Calculated properties

GeSi3 (P-4m2), Fe on Si's site, an ordered alloy, on the 2g site with 2 Si + 2 Ge neighbours at a mean 2.38 Å by HSE06 -> closest iron–silicon distance, charge state 0 2.38 Å, off-centre displacement of the Fe atom at charge 0 0.04 Å, closest iron–silicon distance, charge state -1 2.39 Å, off-centre displacement of the Fe atom at charge -1 0.02 Å
amorphous In-Zn oxide (In:Zn = 1:3), O atom (neighbours Zn at 1.94 Å (which has 4 O), In at 2.03 Å (5 O), Zn at 2.06 Å (4 O), Zn at 2.09 Å (6 O); 2.53 Å from the defect) at interstitial H (charge -1; as H on metal; nearest metals Zn at 1.7 Å, Zn at 1.7 Å, Zn at 2.9 Å, In at 2.9 Å and Zn at 3.1 Å) by r2SCAN ΔSCF (remark: not checked against measurements; a learned potential made the glass; usually not the lowest form at this charge; without the cell's charged background, about 0.2 eV higher per unit of positive charge) -> O 1s core-level binding energy shift relative to the O average in the defect-free film -0.52 eV
gas-phase reaction SnH3(NEt2) → SnH3 + NEt2 by a collision-limit estimate on ωB97M(2)//PBE0-D3(BJ) (remark: not checked against measurements) -> log10 of the upper limit to the high-pressure-limit rate constant (s⁻¹) at 200 °C -9.6, log10 of the upper limit to the high-pressure-limit rate constant (s⁻¹) at 300 °C -4.7, log10 of the upper limit to the high-pressure-limit rate constant (s⁻¹) at 400 °C -1.3
gas-phase dissociative ionization e⁻ + Ir(hfac)(cod) → Ir(cod) + hfac⁺ (rearranged) + 2 e⁻, cod: 1,5-cyclooctadiene, hfac: hexafluoroacetylacetonato by r2SCAN-D4//ωB97X-D3(BJ) (remark: not checked against measurements) -> 0 K thermochemical limit for the reaction 15.56 eV
Al-terminated θ-CuAl2(110) / 4 atomic planes of bcc W(110) / Al-terminated θ-CuAl2(110) junction, bottom-up layer order, 4:11:4 surface meshes in the common cell, largest strain 3%, in-plane misorientation of close-packed rows 14° between layers 1 and 2 and 14° between layers 2 and 3 by r²SCAN (remark: an idealized interface; a lower structure may exist) -> interlayer spacing (between the W and the upper CuAl2) 2.15 Å, shortest W–Al distance across the interface between W and the upper CuAl2 2.60 Å, shortest W–Cu distance across the interface between W and the upper CuAl2 2.59 Å
3C-SiC (F-43m, #216), B_C center by DD-RSH-CAM -> closest boron–silicon distance, charge state +1 1.96 Å, off-centre displacement of the B atom at charge +1 0.06 Å, closest boron–silicon distance, charge state 0 1.93 Å, off-centre displacement of the B atom at charge 0 0.06 Å
interstitial Cl in non-crystalline In-Zn oxide of metal ratio In:Zn = 1:1, at a site where it relaxes in charge state -1 to a chloride ion with one Cl–In bond of 2.41 Å and two Cl–Zn bonds of 2.61 and 2.80 Å, Fermi level at the CBM, relative to ½Cl2 by HISS (remark: a learned potential made the glass; not checked against measurements; one site in one model) -> energy of formation for charge state -1 -1.36 eV
the gas-phase protolysis Rh(cod)Cp + HI → Rh(cod)I + CpH, cod: 1,5-cyclooctadiene by PBE0-D3(BJ)//ωB97X-D3(BJ) (remark: the same calculation in ωB97M-V missed its lab check on activation energies; the saddle lies below the separated products) -> singlet TS enthalpy relative to isolated reactants (T = 298 K) 30.1 kJ/mol
N occupying the oxygen site in underdense a-InGaZnO4 (ρ = 4.75 g cm⁻³), where the host O had bonds of 1.80 Å to Ga and 1.91 and 2.10 Å to Zn, Fermi level at the bottom of the conduction band, with respect to 1/2 N2 and 1/2 O2 by r²SCAN (remark: a learned potential made the glass; not checked against measurements, and a related check on crystals missed; one site in one model) -> energy of formation for charge state +1 5.72 eV, energy of formation for charge state -1 4.06 eV
pristine W(110), reaction Hf(NMe2)4 → C8H23HfN4* + H* (by C-H scission; Hf(NMe2)4 = tetrakis(dimethylamido)hafnium) at a full inhibitor layer of (dimethylamino)trimethylsilane (bound by SiMe3(NMe2) → SiC5H14N* + ½ H2; 2.0 per nm²), 1.48 nm² supercell by r2SCAN+rVV10 (remark: an unconfirmed saddle; the inhibitors move aside, over an unknown barrier) -> q_Bader of the reacting C atom at the transition state 0.32 e, q_Bader of the reacting H atom at the transition state -0.27 e
4-atom tungsten cluster on the α-cristobalite SiO2(101) surface functionalized with 4.9 Si-CH3 groups/nm², before reaction with the surface by HSE06+D3(BJ)//r2SCAN+rVV10 (remark: the same calculation in r2SCAN+rVV10 missed its lab check; a lower flat form between the capping groups may have been missed; the flat form isn't level) -> energy of the heaped or upright form less the flat-lying form -0.83 eV
regular As-As bond with added F near the interface of Al2O3 on As-terminated In0.5Ga0.5As(001), 1.2 Å deep in In0.5Ga0.5As, interface 1, top As-terminated In0.5Ga0.5As(001)/Al2O3 interface by HISS (remark: one site in one model; the passivant doesn't stay bonded at the defect; includes a wider rearrangement of the stack; not checked against measurements) -> binding energy with respect to atomic F (positive = exothermic binding), q = +1 → +1 4.41 eV, binding energy with respect to atomic F (positive = exothermic binding), q = 0 → 0 4.95 eV, E_bind(F) (relative to the isolated atom, εF at the VBM of In0.5Ga0.5As, positive if exothermic) 4.88 eV, E_bind(F) (isolated-atom reference, exothermic positive, EF at midgap of In0.5Ga0.5As) 5.26 eV, Eb vs. free F atom (EF = Ec of In0.5Ga0.5As, > 0 if bound) 5.68 eV
fourth intermediate in the aqueous cleavage of the Si-N bond of Si(NH2)2F-NHSiH3 (a cluster model of silicon nitride) by HCl, 3 further explicit waters, etchant at 1 mol/L, its parts already together, associative path; at this point: adduct by ωB97M-V/SMD//B3LYP-D4 -> Si–N(leaving group) Wiberg bond index 0.45, central Si atomic charge (IAO) 1.69 e, IAO charge on the leaving N -0.92 e
amorphous Ga2O3, O vacancy holding one H (charge 0; as H on metal; the missing O was bonded to 3 Ga; nearest metals Ga at 1.7 Å, Ga at 1.9 Å, Ga at 2.5 Å, Ga at 3.3 Å and Ga at 3.3 Å) by r²SCAN (remark: not checked against measurements; a learned potential made the glass; this form is never the stable one in HSE06) -> standard deviation of the complete electron paramagnetic resonance line shape from hyperfine coupling to indium, gallium and hydrogen nuclei 159.6 mT, standard deviation of the full EPR spectrum due to In, Ga and H hyperfine splittings excluding the largest-contributing nucleus 15.7 mT, spin participation number divided by the number of atoms in the cell (N ≈ 180) 0.020
SiH2OCH(CH2N(CH3)2)(CH3) adsorbed on the mixed Ni/Si-terminated NiSi(111) surface by r2SCAN+rVV10//rev-vdW-DF2 (remark: the same calculation in rev-vdW-DF2 missed its lab check) -> formation energy referenced to gas-phase CH4, NH3, H2O, SiH4 and H2 2.44 eV
otherwise H-covered Si(001) with a (2×1) reconstruction, reaction SiH2Cl* + H* → SiH2* + HCl(g) (elimination from an adsorbed fragment; the group's Cl leaves with the other site's H, and its Si atom bonds to that site) at the two atoms of one dimer (Si-SiH2Cl and Si-H), 2.36 nm² surface cell by transition-state theory on HSE06-D3(BJ)//r2SCAN+rVV10 (remark: not checked against measurements) -> base-10 logarithm of the rate constant (s⁻¹) at 400 °C, with the start of the path as the reference state -6.2, base-10 logarithm of the rate constant (s⁻¹) at 600 °C, with the start of the path as the reference state -1.8, base-10 logarithm of the rate constant (s⁻¹) at 800 °C, with the start of the path as the reference state 1.0, base-10 logarithm of the rate constant (s⁻¹) at 1000 °C, with the start of the path as the reference state 2.9
coincidence interface of Pnma NiSi(010) with Ta-terminated WC-type TaN(0001), near-coincidence 5:19 cell, rotated through 7.4°, TaN layer under 3.5% and -3% in-plane strain by r²SCAN (remark: not checked against measurements; an idealized interface; the partner is strained, as a thick film wouldn't be; a lower structure may exist) -> work of separation for cohesive failure in the NiSi, leaving its interfacial layer bonded to the other side 3.08 J/m2
Mo(110) slab with a p(2×1) array of O adatoms in threefold-coordinated hollows (½ monolayer), C atom (bonded to 2 H and 2 C; one of 2 alike) of intact adsorbed butanal, coverage 0.89 × 10¹⁴ cm⁻² by r2SCAN ΔSCF on r2SCAN+rVV10 geometries (remark: its lab check passed, but had no case like this) -> C 1s core-electron binding energy (CEBE) from EF on a scale anchored to one measured line 284.35 eV
gas-phase transition state leading from MoI4 and HCl to the oxidative-addition product MoHClI4, on the S = 0 spin surface by ωB97X-D3(BJ) -> length of the breaking Cl–H bond 1.69 Å, breaking-bond Cl-H MBO 0.27, Mo···Cl separation in the nascent bond 2.47 Å, forming-bond Mo-Cl Mayer BO 0.80, Mo···H separation in the nascent bond 1.67 Å, forming-bond Mo-H Mayer BO 0.60
amorphous phase of In-Ga-Zn-O with 2:3:1 cation stoichiometry, O atom (bonded to 2 In, 1 Ga and 1 Zn; 3.69 Å from the defect) at an O vacancy holding one H (charge +1; as H on metal; the missing O was bonded to 2 In and 1 Ga; nearest metals Ga at 1.7 Å, In at 2.1 Å, In at 3.3 Å, In at 3.5 Å and Ga at 3.6 Å) by LAK on r2SCAN geometries (remark: such values missed their lab check; a learned potential made the glass) -> ¹⁷O quadrupole coupling C_Q (eQV_zz/h) -2.48 MHz
aqueous half-reaction [MoOF4(H2O)]⁻ + H⁺ + e⁻ ⇌ [MoF4(OH)(H2O)]⁻ by ωB97M-V/SMD//B3LYP-D4 with 12 explicit outer waters (remark: the method's mean absolute error on like measurements is 0.19 V) -> standard reduction potential E° versus the standard hydrogen electrode -0.21 V
bare Ru(0001) surface, Cl atom (bonded to 3 Ru of the surface; one of 2 alike) of reacted Cl2 (split into 2 × Cl (on Ru)), coverage 0.99 × 10¹⁴ cm⁻² by RPBE ΔSCF on r2SCAN+rVV10 geometries (remark: not checked against measurements; other products may be lower) -> ΔBE(Cl 2p3/2) relative to Cl-bonded Cl in Cl2 gas, after adding the adsorbate-free surface work function Φ -4.06 eV
amorphous phase of In-Ga-Zn-O with 1:3:2 cation stoichiometry, Ga atom (bonded to 4 O; 3.38 Å from the defect) at interstitial H (charge +1; as a hydroxyl; nearest metals Ga at 2.3 Å, Zn at 2.4 Å, Ga at 3.3 Å, Zn at 3.3 Å and Zn at 3.4 Å) by HSE06 on r2SCAN geometries (remark: such values missed their lab check; a learned potential made the glass) -> quadrupole interaction constant C_Q of the ⁷¹Ga nucleus 7.6 MHz
gas-phase reaction CH3CH2CH2N(CH3)CH3 → CH3N(CH2)CH3 + C2H5 by r2SCAN-D4//PBE0-D3(BJ) (remark: not checked against measurements) -> reaction enthalpy at 298 K 295.5 kJ/mol